DFT results

Task: estimate the PBEsol on r2SCAN+rVV10 geometries result for a short-circuited Ru(0001)/Hf0.5Zr0.5O2(111)/Ru(0001) capacitor with a polar Pca2_1 film (6 cation planes thick, ordered alloy, hcp Ru strained to fit the film, abrupt single-domain model, polarization counted from cubic fluorite, with 1/2 O removed and 1/2 N added for each outermost cation at its top interface, polarized away from the top interface) (remark: not checked against measurements; includes any change in the interface's reconstruction).
Answer: energy change from the stoichiometric interface (relative to O2 and N2 at 0 K, uncorrected) 2.11 eV per O replaced

Task: estimate the LDA on r2SCAN+rVV10 geometries result for a short-circuited Mo(110)/Hf0.5Zr0.5O2(001)/Mo(110) capacitor with a polar Pca2_1 film (8 cation planes thick, ordered alloy, bcc Mo strained to fit the film, abrupt single-domain model, polarization counted from cubic fluorite, with 1/2 O removed and 1/2 N added for each outermost cation at its top interface, polarized toward the top interface) (remark: not checked against measurements; includes any change in the interface's reconstruction).
Answer: energy change from the stoichiometric interface (relative to O2 and N2 at 0 K, uncorrected) 1.91 eV per O replaced

Task: estimate the RPBE on r2SCAN+rVV10 geometries result for a short-circuited W(110)/Hf0.5Zr0.5O2(001)/W(110) capacitor with a polar Pca2_1 film (8 cation planes thick, ordered alloy, bcc W strained to fit the film, abrupt single-domain model, polarization counted from cubic fluorite, with 1/2 O removed and 1/2 F added for each outermost cation at its top interface, polarized away from the top interface) (remark: not checked against measurements; includes any change in the interface's reconstruction).
Answer: energy change from the stoichiometric interface (relative to O2 and F2 at 0 K, uncorrected) 0.37 eV per O replaced